With r2SCAN+rVV10, we obtain for P63/mmc VP(10-10) on I4/m Ti5Se4(110) a work of separation W$_{sep}$ of 1.06 J/m^2, a shortest interatomic distance across the interface of 2.43 Å and a Φ(VP) − Φ(Ti$_5$Se$_4$) of 1.28 eV.

With r2SCAN+rVV10, we obtain for orthorhombic Bi$_2$GeO$_5$(100) on a tetragonal ZnGeAs$_2$(100) substrate, coincidence cell 2 a work of separation W$_{sep}$ of 1.28 J/m^2, a shortest interatomic distance across the interface of 1.81 Å and an interfacial dipole shift of 0.700 eV.